{"compound": "cubic Y2O3", "space_group": "Ia-3", "system": "W substituting for Y (site 2 of 2), 1 in 16", "method": "TM", "remark": "doubtful: differences from other cells or methods may come from unequal k-meshes, smearings or other settings", "largest atomic spin magnetic moment [μ_B]": 1.993}
{"compound": "BaPbI (barium lead iodide)", "space_group": "R-3m, #166", "system": "freestanding sheet, 2 layers", "method": "r²SCAN", "calculated bandgap [eV]": 0.00}
{"compound": "Hf4NbC5", "space_group": "I4/m", "system": "(100) surface, 14.5 Å film", "method": "r2SCAN+SOC", "WF [eV]": 3.61}
{"compound": "cadmium monoxide", "space_group": "P6₃/mmc, #194", "system": "(0001) surface, 4.7 Å film", "experiment": "CdO (Fm-3m): mean surface energy = 0.5 J/m² (rough surface enthalpy from heat of dissolution of powder, heat of solution calorimetry)", "method": "PBEsol", "specific surface energy [J/m2]": 0.56}
{"compound": "intermetallic TiRu₃Al₂", "space_group": "Cmmm, #65", "method": "r²SCAN", "density of electronic states g(E) within roughly 0.2 eV on either side of the Fermi level [states/eV per atom]": 0.648}
{"compound": "Sr₃Al₃Ge₂NbO₁₄", "space_group": "P321, #150", "method": "DD-PBE0", "absorption edge at α = 10 μm⁻¹ [eV]": 6.724, "optical reflectivity at a wavelength of 589 nm [%]": 7.053, "refractive index n (λ = 589 nm)": 1.723, "extinction coefficient at 589 nm": 0.000, "refractive index n (λ = 193 nm)": 2.061, "extinction coefficient at 193 nm": 0.000}
{"compound": "spinel zinc gallium oxide", "space_group": "Fd-3m, #227", "system": "Ti incorporated on the Zn sublattice (Ti_Zn), 1 in 4", "method": "r²SCAN", "substitution energy E_sub [eV]": -0.55}
{"compound": "hafnium(III) nitride", "space_group": "P6₃/mmc, #194", "method": "r²SCAN", "density of electronic states g(E) within roughly 0.2 eV on either side of the Fermi level [states/eV per atom]": 0.252}
{"compound": "CaZn11", "space_group": "I41/amd", "system": "Mg substituting for Zn (site 1 of 3), 1 in 22", "method": "PET-OMat-S (machine-learned potential)", "substitution energy E_sub [eV]": -0.33}
{"compound": "PtAuCuIn", "space_group": "I-4m2", "system": "Fe substituting for Pt, 1 in 8", "method": "HSE06", "density of electronic states g(E) within roughly 0.4 eV on either side of the Fermi level [states/eV per atom]": 0.275, "degree of spin polarisation around EF [%]": -6.30, "largest atomic spin magnetic moment [μ_B]": 3.057}
{"compound": "β-nickel diphosphate", "system": "(110) surface, 14.9 Å film", "method": "PBEsol", "remark": "not the ground state", "largest atomic spin magnetic moment [μ_B]": 1.632}
{"compound": "intermetallic AuAg₄Al", "space_group": "Cmmm, #65", "system": "(010) surface, 6.3 Å film", "method": "HSE06", "calculated bandgap [eV]": 0.00}
{"compound": "Mg₃Ga₂O₆ (magnesium gallium oxide)", "space_group": "R3m, #160", "system": "neutral Ga vacancy (V_Ga) (5-fold site), 33-atom cell", "method": "WC", "net spin magnetisation per cell [μ_B]": 3, "largest atomic spin magnetic moment [μ_B]": 0.485}
{"compound": "BaCaCu₂Si₂ (barium calcium copper silicide)", "space_group": "P-3m1, #164", "system": "Sb incorporated on the Si sublattice (Sb_Si), 1 in 8", "method": "MS-B86bl", "remark": "doubtful: it includes the strain energy of another functional's geometry", "substitution energy E_sub [eV]": -1.14}
{"compound": "intermetallic TiNb", "space_group": "Pm-3m, #221", "system": "(110) surface, 4.6 Å film", "method": "r²SCAN", "WF [eV]": 4.42}
{"compound": "intermetallic Rh₄Sn₅", "space_group": "Fmmm, #69", "system": "neutral Sn-on-Rh antisite defect (Sn_Rh) (site 3 of 3), 36-atom cell, Rh-rich", "method": "MACE-MPA-0 (machine-learned potential)", "formation energy [eV]": 2.35}
{"compound": "Cu2SiSeTe2", "space_group": "Cmc21", "system": "(010) surface, 3.5 Å film", "method": "BEEF-vdW", "ionization energy [eV]": 5.03}
{"compound": "WSTe", "system": "sheet", "method": "r²SCAN", "conduction band minimum below the vacuum level [eV]": 3.82}
{"compound": "intermetallic Cu₈Al", "system": "(100)-oriented film, about 8 Å thick ({110} on the underlying cubic axes)", "method": "SOGGA", "WF [eV]": 4.50}
{"compound": "CdPb₄STe₄", "space_group": "C2/m, #12", "system": "neutral Pb vacancy (V_Pb) (next to 6 Te), 30-atom cell, from the pure elements", "method": "AM05", "remark": "doubtful: it includes the strain energy of another functional's geometry", "formation energy [eV]": 1.87}
{"compound": "NbNi4", "space_group": "Imma", "system": "(001) surface, 6.1 Å film", "method": "PBEsol", "specific surface energy [J/m2]": 2.60}
{"compound": "Sc₄SeTe₅", "space_group": "C2/m, #12", "system": "Sb incorporated on the Se sublattice (Sb_Se), 1 in 4", "method": "r²SCAN", "unit-cell edge length a [Å]": 17.83, "lattice parameter b [Å]": 4.074, "c [Å]": 8.291, "mean dopant-site bond length (CN = 6) [Å]": 2.922, "relative change in volume per atom [%]": 0.754}
{"compound": "MgHfSb (magnesium hafnium antimonide)", "space_group": "P4/nmm, #129", "method": "LDA", "remark": "without LO-TO splitting", "highest Γ-point phonon frequency [cm-1]": 260}
{"compound": "Pt₂Sn₂SSe₇", "space_group": "P1, #1", "system": "neutral Pt vacancy (V_Pt) (next to 6 Se), 36-atom cell, from the pure elements", "method": "vdW-DF2", "remark": "doubtful: it includes the strain energy of another functional's geometry", "formation energy [eV]": 2.81}